Formula; Space group; System; Method; Remark; Result
Ba8Mn8O23; #38; -; r2SCAN+U; -; "calculated smallest direct gap 2.28 eV; calculated band gap including spin-orbit coupling 2.26 eV"
KPF6; #148; -; r2SCAN; -; "G 11 GPa; elastic modulus (E) 29 GPa"
Ag2SiS3; #36; -; r2SCAN; -; "G 15 GPa; elastic modulus (E) 41 GPa"
CuAu2VTe4; P-42m; -; r2SCAN+rVV10; -; compression modulus 34 GPa
(1 1 2)-oriented Magnéli phase V4O7 surface; -; -; r2SCAN; -; IP 5.19 eV
(1 1 1)-oriented Cu2HgGeTe2Se2 surface; #5; -; r2SCAN+rVV10; -; specific surface energy 0.50 J/m²
Dy5Pb3N; P63/mcm; -; r2SCAN+rVV10; -; "crystal density 10.83 g/cm³; E_hull (compound itself excluded from the hull) 1 meV atom⁻¹; density of states at the Fermi level 0.23 per eV per atom"
ZrAl2Ge; I4/mmm; -; r2SCAN; -; formation energy -0.47 eV/atom
Mn6RhPt; #123; -; r2SCAN; the crystal is unstable; reaction energy for releasing solid Mn 0.04 eV per Mn atom
SrB2Se4; #97; -; G0W0 from r2SCAN; -; calculated Eg,dir − Eg (G0W0, no excitonic effects) 0.29 eV
(1 0 7)-oriented Sc3Ag4Al4 surface; #71; -; r2SCAN; -; specific surface energy 1.20 J/m²
Sr2Sn; #62; light: 638, lifetime: 1, gap: G0W0, bands: semilocal; G0W0 from r2SCAN, with r2SCAN's spin-orbit correction; -; calculated cell absorber Eg 0.73 eV